Calculated properties

r²SCAN+U+rVV10 gives Na6NiI8 (Fm-3m) an electric field gradient Vzz at Na of 0.196 ×10²¹ V/m², an EFG asymmetry parameter η at the Na site of 0.66, a Na quadrupolar coupling magnitude of 0.493 MHz, a Na NQR frequency ν_NQR (highest line) of 0.264 MHz, an electric field gradient Vzz at Ni of -0.027 ×10²¹ V/m² and an EFG asymmetry parameter η at the Ni site of 0.00.